Formula; Space group; Functional; Result
zirconium niobium copper silicide ZrNbCu2Si4; #99; r²SCAN+SOC; density of states N(E) averaged over approximately EF ± 0.2 eV 0.186 states/eV per atom
Mo-Pt compound MoPt; #123; v2-sregTM; "density of states N(E) averaged over approximately EF ± 0.2 eV 0.883 states/eV per atom; average band velocity magnitude at EF 4.473 10⁵ m/s"
yttrium zirconium nitride YZr2N3; #139; PBEsol; density of states N(E) averaged over approximately EF ± 0.2 eV 0.266 states/eV per atom
CaPtN; P4/mmm; HSE06; "density of states N(E) averaged over approximately EF ± 0.2 eV 0.272 states/eV per atom; average band velocity magnitude at EF 9.272 10⁵ m/s"